monoclinic Cu2MoO5 (C2/m) by r2SCAN+U → rigidity modulus 36 GPa, tensile modulus 96 GPa
orthorhombic NiIrCl5 (Immm) by r2SCAN+U+rVV10 → maximum on-site magnetic moment 1.69 μ_B, spontaneous magnetization 0.02 T, unsigned degree of spin polarisation at E_F 75 %, ferromagnetic stabilization energy relative to the lowest competing magnetic order -7 meV per magnetic atom
orthorhombic Zn3Fe14O24 (Imm2) by r2SCAN+U → rigidity modulus 70 GPa, tensile modulus 185 GPa
tetragonal La4YTi4N10 (I4mm) by r²SCAN → E_f -1.69 eV per atom
Cu6NiAl7Te14 (P-4m2) by r²SCAN → calculated density 5.26 g/cm^3, decomposition energy (negative if stable) 29 meV per atom, cohesive energy 3.43 eV per atom, density of states at the Fermi level 0.06 per eV per atom
monoclinic Pd5Se2 (C2/c) by PBEsol+DMFT at 600 K with a fixed double counting → magnetic-ion contribution to the states at the poorer edge of the DMFT gap (0 if there is no gap or a wide band sets it) 0.00 %
FePd6AlB (P4) by r²SCAN → rigidity modulus 46 GPa, tensile modulus 127 GPa
hexagonal BaYO(BO3) (P-62m) by r²SCAN → atomic volume 14.7 Å3/atom